Computed values

1. HfO$_{2}$ on (001)-oriented Ge, Ge atom (bonded to 1 F at 1.78 Å and 3 Ge at 2.45 to 2.46 Å; bonded to the added F; 0.7 Å into the Ge from the interface) at a Ge dangling bond (backed by three Ge) with added F (charge 0; 0.1 Å into the amorphous HfO2 from the interface) in a stack: PBEsol ΔSCF on HSE06 geometries (remark: atoms' shifts narrowly missed their lab check; one small model of the interface; includes a wider rearrangement of the stack; atoms move off their sites) Ge 2p core-level shift relative to the same atom in the defect-free structure 0.32 eV, initial-state Ge 2p binding energy shift relative to the same atom in the defect-free structure 0.12 eV, screening part of the defect-induced Ge 2p core-level shift (same atom, with vs. without the defect) 0.20 eV
2. SiO$_{2}$/relaxed Si$_{0.5}$Ge$_{0.5}$(001), Ge atom (bonded to 2 Si at 2.45 to 2.46 Å and 1 Ge at 2.53 Å; 0.0 Å from the defect's centre; 0.7 Å into the Si0.5Ge0.5 from the interface) at a Ge dangling bond (backed by two Si and one Ge) (charge -1; 0.7 Å into the Si0.5Ge0.5 from the interface) in a stack: PBEsol ΔSCF on HSE06 geometries (remark: atoms' shifts narrowly missed their lab check; one small model of the interface; the alloy is an ordered stand-in) Ge 2p binding energy shift referenced to the average in the interior of defect-free Si$_{0.5}$Ge$_{0.5}$ -1.03 eV, initial-state Ge 2p CLS vs. the mean line of the defect-free Si$_{0.5}$Ge$_{0.5}$ interior -1.19 eV, final-state contribution to the Ge 2p binding-energy shift relative to the mean line inside defect-free Si$_{0.5}$Ge$_{0.5}$ 0.16 eV
3. pseudomorphic Si$_{0.5}$Ge$_{0.5}$/Si(001), Ge atom (bonded to 1 Si at 2.40 Å and 2 Ge at 2.44 to 2.58 Å; 2.1 Å from the defect's centre; 6.4 Å into the Si0.5Ge0.5 from the interface) at a Si vacancy (charge 0; 4.9 Å into the Si0.5Ge0.5 from the interface) in a stack: r²SCAN ΔSCF on HSE06 geometries (remark: atoms' shifts narrowly missed their lab check; one small model of the interface) Ge 2p binding energy shift referenced to the average in the interior of defect-free Si$_{0.5}$Ge$_{0.5}$ -0.19 eV
4. diamond-cubic Ge (space group Fd-3m), In on Ge's site next to Sb on Ge's site, at the measured lattice, charge 0, atom: Ge with 3 Ge at 2.42 to 2.43 Å and 1 In at 2.54 Å, 2.5 Å from the defect: HSE06 ΔSCF on r²SCAN geometries (remark: such values missed their lab check; one k-point can split like atoms by about 0.3 eV) binding-energy shift of the Ge 2p photoemission peak from its position in the defect-free material -0.39 eV
5. HfO2/SiO2 on Si0.75Ge0.25(001) strained to Si, Ge atom (bonded to 1 B at 2.08 Å, 2 Si at 2.38 to 2.40 Å and 1 Ge at 2.43 Å; bonded to the added B; 1.7 Å into the Si0.75Ge0.25 from the Si0.75Ge0.25/SiO2 interface at the channel's lower face) at a Si dangling bond (backed by two Ge and one O) with B in place of the Si (charge 0; 0.9 Å into the Si0.75Ge0.25 from the Si0.75Ge0.25/SiO2 interface at the channel's lower face) in a stack: HSE06 ΔSCF (remark: atoms' shifts narrowly missed their lab check; one small model of the interface; the alloy is an ordered stand-in) Ge 2p binding energy shift referenced to the average in the interior of defect-free Si$_{0.75}$Ge$_{0.25}$ -0.12 eV
6. monoclinic ZrO2 (space group P21/c), Ge on Zr's site next to Ge on Zr's site, charge 0, atom: Ge with 5 O at 1.83 to 1.95 Å, part of the defect: r²SCAN ΔSCF (remark: such values missed their lab check) ΔE$_{B}$(Ge 2p) relative to Ge_Zr (q = 0) 0.04 eV, initial-state Ge 2p binding-energy shift with respect to the Ge_Zr defect with charge 0 0.01 eV, core-hole screening contribution to the Ge 2p binding-energy shift with respect to substitutional Ge_Zr with charge 0 0.03 eV
7. α-quartz GeO2 (space group P3121), Hf on Ge's site next to interstitial H, charge +1, atom: Ge with 4 O at 1.72 to 1.83 Å, 2.3 Å from the defect: PBEsol ΔSCF on r²SCAN geometries (remark: such values missed their lab check) binding-energy shift of the Ge 2p photoemission peak from its position in the defect-free material 1.09 eV
8. diamond (C), Mg$_{C}$–Ge$_{C}$ center, charge 0, atom: Ge with 6 C at 1.86 to 2.33 Å and 1 Mg at 2.22 Å, part of the defect: HSE06 ΔSCF on r²SCAN geometries (remark: such values missed their lab check; one k-point can split like atoms by about 0.3 eV) ΔE$_{B}$(Ge 2p) relative to Ge_C (q = 0) 0.00 eV
9. α-Al$_{2}$O$_{3}$ (space group R$\bar{3}$c, rhombohedral), Hf$_{Al}$–Ge$_{Al}$ center, charge -2, atom: Ge with 3 O at 2.04 Å and 1 Al at 2.46 Å, part of the defect: HSE06 ΔSCF on r²SCAN geometries (remark: such values missed their lab check) ΔE$_{B}$(Ge 2p) relative to Ge_Al (q = +1) -5.06 eV
10. pseudomorphic Si$_{0.75}$Ge$_{0.25}$/Si(001), Ge atom (bonded to 4 Si at 2.41 to 2.62 Å; 3.5 Å from the defect's centre; 6.4 Å into the Si0.75Ge0.25 from the other interface) at a Ge vacancy (charge -2; 7.6 Å into the Si0.75Ge0.25 from the interface) in a stack: HSE06 ΔSCF (remark: atoms' shifts narrowly missed their lab check; one small model of the interface) Ge 2p core-level shift relative to the same atom in the defect-free structure -0.86 eV
11. SiO$_{2}$/Si$_{0.75}$Ge$_{0.25}$(001) stack with the Si$_{0.75}$Ge$_{0.25}$ coherently strained to silicon, Ge atom (bonded to 3 Si at 2.42 to 2.71 Å and 1 Ge at 2.44 Å; 3.5 Å from the defect's centre; 6.5 Å into the Si0.75Ge0.25 from the other interface) at a Si vacancy (charge -2; 8.9 Å into the Si0.75Ge0.25 from the interface) in a stack: r²SCAN ΔSCF on HSE06 geometries (remark: atoms' shifts narrowly missed their lab check; one small model of the interface; the alloy is an ordered stand-in) Ge 2p core-level shift relative to the same atom in the defect-free structure -0.98 eV